* 3R-MoS2, C at an interstitial site (C(i)): r2SCAN+rVV10 with HSE06 band edges (remark: a lower state may be missing; such peaks were too low in GaN) PL band maximum ħω_max for radiative capture of a CBM electron in charge state 0 0.78 eV
* zircon (ZrSiO4), Mn on the Si site (Mn(Si)): r2SCAN with HSE06 band edges (remark: such peaks were too low in GaN; this method missed its lab check on levels) Eem (radiative h⁺ capture, initial charge -1) 2.07 eV
* Si2CN4 in Aea2, Cd on the C site (Cd(C)): r2SCAN with HSE06 band edges (remark: such peaks were too low in GaN) PL band maximum ħω_max for radiative capture of a CBM electron in charge state +2 2.84 eV